Simulation summary

| Formula | Method | Remark | log10(k_f/s⁻¹) at 200 °C | log10(k_f/s⁻¹) at 300 °C | log10(k_f/s⁻¹) at 400 °C | Common logarithm of the rate constant of the back reaction in s⁻¹ per site, at 300 °C and unit coverages |
|---|---|---|---|---|---|---|
| elementary step CH3C(C)CHC(C)CH2* + * → CH3C(C)CH* + CH2CC* on Ru(10-15) | harmonic transition-state theory on rev-vdW-DF2 | this method missed its lab check on barriers | 1.1 | 3.3 | 4.9 | 4.2 |